{"formula": "hydroxylated monoclinic HfO2(-111), with 2.3 terminal OH and 2.3 bridging OH per nm²", "case": "C atom (bonded to F and 2 C, and to Hf of the surface) of intact adsorbed hexafluorobutadiene, coverage 0.76 per nm²", "xc": "PBEsol ΔSCF on r2SCAN+rVV10 geometries", "remark": "not checked against measurements; a bond of the surface opens", "core-level C 1s binding-energy shift (relative to C bonded to 2 C and F in gaseous C4F6) [eV]": -3.18}
{"formula": "an isolated pair of neutral O and Se atoms", "case": "lowest electronic state found, relative to the separate atoms", "xc": "scalar-relativistic MP2", "remark": "not checked against measurements", "two-body interaction energy at 1 Å separation [eV]": 33.97, "two-body interaction energy at 1.1 Å separation [eV]": 16.16, "two-body interaction energy at 1.2 Å separation [eV]": 5.920, "two-body interaction energy at 1.3 Å separation [eV]": 0.200, "two-body interaction energy at 1.4 Å separation [eV]": -2.831, "two-body interaction energy at 1.5 Å separation [eV]": -4.273}
{"formula": "formation of acac_ads and H_ads from Hacac_ads on the Rh(111) slab", "case": "Hacac: acetylacetone (enol), acac: acetylacetonate", "xc": "rev-vdW-DF2", "remark": "this method missed its lab check", "activation energy from the adsorbed reactant [eV]": 0.77, "apparent activation barrier, referenced to the gas-phase reactant [eV]": -0.81}
{"formula": "amorphous In-Ga-Zn oxide (In:Ga:Zn = 1:2:1)", "case": "O atom (bonded to 1 In, 2 Ga and 1 Zn; 2.84 Å from the defect) at interstitial H (charge -1; as H on metal; nearest metals Zn at 1.8 Å, In at 1.9 Å, Zn at 2.8 Å, Ga at 3.0 Å and Zn at 3.2 Å)", "xc": "r2SCAN", "remark": "not checked against measurements; a learned potential made the glass; usually not the lowest form at this charge; includes a lasting rearrangement of the glass; without the cell's charged background, about 0.2 eV higher per unit of positive charge; with the core hole its sign may differ", "ΔE_B(O 1s, initial state) with respect to the pristine-film O average [eV]": 0.25, "initial-state O 1s core-level binding energy shift relative to the same atom in the defect-free structure [eV]": -0.10}
{"formula": "reaction Si(CF3)F2⁺(g) → Si(CF3)F⁺(g) + F(g)", "xc": "ωB97M-V//ωB97X-D3(BJ)", "remark": "not checked against measurements", "ΔE of dissociation at 0 K [eV]": 5.76}
{"formula": "hydrogenated a-SiCN containing 39 atom % H (Si36N22C28H54 supercell)", "case": "reaction Si-N + HBr → Si-Br + H-N of one molecule with one Si-N bond, one site chosen for a low-lying TS, bond length 1.76 Å, attacked Si neighbors: 1 H + 1 N + 2 C, leaving N neighbors: 3 Si, angles to the bond: 112°, 128°", "xc": "rev-vdW-DF2 on r2SCAN+rVV10 geometries", "remark": "barely checked against measurements; the glass is a bond-switching model; probably about 0.2 eV too low, to judge by coupled cluster on molecules; a higher saddle may lie on the way", "energy of the transition state with respect to the separated reactants (free molecule and glass) [eV]": 0.15}
{"formula": "gas-phase dissociation XeF⁻ (in loosely held pieces) → Xe + F⁻", "xc": "ωB97M-V//ωB97X-D3(BJ)", "remark": "not checked against measurements", "ΔE of dissociation at 0 K [eV]": 0.29}
{"formula": "2H-MoTe2 (P63/mmc) with Nb on 3.12% of the Mo sites (4.1×10²⁰ cm⁻³)", "case": "bulk layered crystal, periodic array of neutral dopants, at the undoped r2SCAN+rVV10 lattice, no spin-orbit coupling", "xc": "LAK on r2SCAN+rVV10 geometries", "remark": "not checked against measurements", "free-hole count per dopant": 1}